Calculated properties

According to M08-HX, ZnNbVO6 (No. 8) (-2% uniaxial deformation along [100]) has a computed E_gap of 7.4 eV. According to DD-r²SCANH, Ba2PbS3 (No. 164) has a computed E_gap of 3.2 eV.